Calculated properties

Ba$_3$MnNb$_2$O$_9$ (P-3m1, No. 164) by DFT (PBE) => formation energy -2.7 eV per atom
AcNi$_2$Sn$_2$ (P2$_1$/m, No. 11) by DFT (PBEsol) => net magnetic moment 0.0 μB per atom
CdScCrO$_4$ (P-4m2, No. 115) by DFT (r2SCAN) => largest atomic moment 2.43 μB, magnetisation 0.00 T, lead of parallel spins over the best other order -1 meV per magnetic atom
BaGa$_2$GeS$_6$ (P1, No. 1) by HSEsol => net magnetic moment 0.0 μB per atom